Calculated properties

DFT (LDA) run on Mg3PbS4 [No. 221] (remark: doubtful: it includes the strain energy of another functional's geometry) finished: E_f = -1.20 eV/atom
PET-OMAD-S (machine-learned potential) run on CdBeSSe [No. 160] finished: E_f = -0.69 eV/atom
PET-MAD-S 1.6 (machine-learned potential) run on WMoCSi [No. 156] finished: E_f = -0.14 eV/atom
r2SCAN+rVV10 run on SrLaBi [Imm2] (remark: doubtful: it includes the strain energy of another functional's geometry) finished: E_f = -0.81 eV/atom